First-principles data

* WMoSi4 in C2/m, (100) surface, 12.2 Å film: PBE mean NN distance 2.577 Å, slab thickness between the outermost nuclei 10.28 Å, closest atom–atom distance 2.523 Å
* Al1 Ga3 O6 in Cm, monoclinic, neutral native oxygen interstitial (O_i), supercell size: 30 atoms, reference: pure elements: PBE (remark: doubtful: it includes the strain energy of another functional's geometry) formation enthalpy 2.60 eV